formula & space group & case & theory & remark & result & experiment \\
\hline
8H-SiC & P63mc & -2.4% biaxial strain in the (11-20) plane, other dimensions held & GFN1-xTB (tight binding) & - & hole effective mass (harmonic mean over directions) 0.862 m0; energy relative to the unstrained structure 21.64 meV atom⁻¹; mean in-plane stress (negative in compression) -13.43 GPa & unstrained SiC (4H, P63mc): hole mass 1 m_e (300 K) \\
AgAlGeS4 & I-4 & uniaxial strain ε = -1% along [001] & vdW-DF-C09 & - & hole effective mass (harmonic mean over directions) 1.161 m0 & - \\
CO2 & Pa-3 & at 1.5 GPa & v2-sregTM & doubtful & hole effective mass (harmonic mean over directions) 4.241 m0 & - \\
NaAuSe & Cmcm & - & PBEsol & doubtful: it relaxed to a cell whose proportions differ from the given one's by over 8% & hole effective mass (harmonic mean over directions) 0.601 m0 & - \\
LaFCl2 & R3m & uniaxial strain ε = +0.5% along [1-100] & LDA & - & hole effective mass (harmonic mean over directions) 1.238 m0 & - \\
YSc2In2N5 & C2/m & - & PBEsol & - & hole effective mass (harmonic mean over directions) 0.552 m0; total energy with respect to the Imm2-ordered phase -5.848 meV atom⁻¹ & - \\
LaBi2O4Cl & P4/mmm & +1% (001) biaxial strain, out-of-plane dimension fixed & PBEsol+D3(BJ)-ATM & doubtful & hole effective mass (harmonic mean over directions) 1.033 m0 & - \\
AlB4N3P2 & R3m & - & r2SCAN & - & hole effective mass (harmonic mean over directions) 0.376 m0; median optical transition energy 7.813 eV & - \\
NaCNS & Pbcm & - & PBEsol & - & hole effective mass (harmonic mean over directions) 2.703 m0 & - \\
HfZrS3Se & Pm & - & vdW-DF2 & - & hole effective mass (harmonic mean over directions) 0.859 m0; arithmetic mean of the Voigt and Reuss shear moduli 19.15 GPa; isotropic Young's modulus in the Voigt–Reuss–Hill (VRH) scheme 47.75 GPa; Poisson's ratio νH in the Hill approximation 0.247 & - \\
RbMgAgTe2 & I-4m2 & - & TM & doubtful & hole effective mass (harmonic mean over directions) 0.960 m0 & - \\
InGaO3 & Cmc2_1 & +2% (010) biaxial strain, out-of-plane dimension fixed & rev-vdW-DF2 & - & hole effective mass (harmonic mean over directions) 1.670 m0; energy relative to the unstrained structure 8.052 meV atom⁻¹; mean in-plane stress (negative in compression) 5.257 GPa & - \\
Pb2Hg2SSe3 & P3m1 & - & PBEsol & - & hole effective mass (harmonic mean over directions) 0.513 m0 & - \\
Mg4Sn3GeP8 & P1 & - & TPSS & - & hole effective mass (harmonic mean over directions) 0.376 m0 & - \\
hemusite (Cu6SnMoS8) & - & under +1.8% shear between [110] and [001] & SG4 & - & hole effective mass (harmonic mean over directions) 0.498 m0 & - \\
Tl2SnF6 & Fm-3m & - & PBEsol & doubtful & hole effective mass (harmonic mean over directions) 1.335 m0 & - \\
half-Heusler TiPtGe & F-43m & uniaxial strain ε = -0.75% along [110] & PBEsol & - & hole effective mass (harmonic mean over directions) 0.665 m0; energy relative to the unstrained structure 0.549 meV atom⁻¹; longitudinal stress in uniaxial tension (+) or compression (−) -1.344 GPa & - \\
C4H4Cl2HgN2 & C2/c & - & LDA & - & hole effective mass (harmonic mean over directions) 1.370 m0 & - \\
ordered PbS0.25Te0.75 & R-3m & +3% (0001) biaxial strain, out-of-plane dimension fixed & PBEsol & doubtful & hole effective mass (harmonic mean over directions) 0.135 m0 & - \\
ordered In0.4Ga0.6P & Imm2 & under biaxial strain of -0.8% in the (100) plane & PBEsol & - & hole effective mass (harmonic mean over directions) 0.202 m0; energy relative to the unstrained structure 1.440 meV atom⁻¹; mean in-plane stress (negative in compression) -1.313 GPa & - \\
monoclinic ZrO2 & P21/c & +4.5% shear strain between [010] and [100] & LDA & doubtful & hole effective mass (harmonic mean over directions) 2.664 m0 & - \\
PbSiCl6 & Fm-3m & - & r2SCAN & doubtful & hole effective mass (harmonic mean over directions) 1.635 m0 & - \\
Al4GaNP4 & Imm2 & uniaxial strain ε = +1% along [001] & PBEsol+D3(BJ) & - & hole effective mass (harmonic mean over directions) 0.433 m0 & - \\
C14H4S12 & P-1 & +2.4% (010) biaxial strain, out-of-plane dimension fixed & rVV10 & doubtful & hole effective mass (harmonic mean over directions) 1.730 m0 & - \\